crystal & theory & remark & result \\
\hline
glassy HfO$_{2}$–TiO$_{2}$–ZnO (67 mol% HfO$_{2}$, 27 mol% TiO$_{2}$, 6 mol% ZnO) & r2SCAN+rVV10 & a learned potential made the glass & specific heat capacity in the harmonic approximation at 500 K 0.389 J/g·K; specific heat capacity in the harmonic approximation at 600 K 0.402 J/g·K \\
glassy TiO$_{2}$–Nb$_{2}$O$_{5}$ (82.4 mol% TiO$_{2}$, 17.6 mol% Nb$_{2}$O$_{5}$) & r2SCAN+rVV10 & a learned potential made the glass & dens. 4.046 g/cc; Young's modulus of elasticity 99.868 GPa; mean cation coordination number 5.548; average bond distance 1.943 Å; energy of formation ΔE$_{f}$ -3.129 eV atom⁻¹ \\
glassy Si$_{0.33}$Al$_{0.28}$Mg$_{0.23}$B$_{0.16}$O$_{0.67}$N$_{0.59}$ & r2SCAN+rVV10 & a learned potential made the glass & dielectric constant (electronic part) 3.29; total static dielectric constant 8.41 \\
amorphous Si93Al7 oxynitride with 93% N & r2SCAN+rVV10 & a learned potential made the glass; this method failed its lab check; its conductivities tend to be low & thermal conductivity at 100 K from Allen-Feldman theory 0.506 W/(m K); thermal conductivity at 150 K from Allen-Feldman theory 0.837 W/(m K); thermal conductivity at 200 K from Allen-Feldman theory 1.10 W/(m K); thermal conductivity at 250 K from Allen-Feldman theory 1.30 W/(m K); thermal conductivity at 400 K from Allen-Feldman theory 1.65 W/(m K); thermal conductivity at 500 K from Allen-Feldman theory 1.77 W/(m K) \\
glassy In$_{2}$O$_{3}$–SiO$_{2}$–ZnO–SnO$_{2}$ (18.3 mol% In$_{2}$O$_{3}$, 32 mol% SiO$_{2}$, 27.2 mol% ZnO, 22.5 mol% SnO$_{2}$) & r2SCAN & a learned potential made the glass & static relative permittivity ε$_{r}$ 10.971 \\
glassy C$_{31}$H$_{17}$N$_{28}$Si$_{24}$ (mass density 2.138 g cm⁻³) & r2SCAN+rVV10 & a learned potential made the glass; this method failed its lab check; its conductivities tend to be low & κ$_{AF}$(300 K) 0.890 W/(m K); thermal diffusivity D at T = 300 K 0.503 mm²/s \\
amorphous Al83Sc17 oxynitride with 18% N & r2SCAN with HSE06's shift & a learned potential made the glass & calculated Tauc gap energy E$_{T}$ 5.004 eV; refractive index at 633 nm 1.829 \\
glassy Si$_{32}$Sb$_{32}$Te$_{36}$ (at.%) & r2SCAN with HSE06's shift & a learned potential made the glass & refractive index at 1550 nm 4.363 \\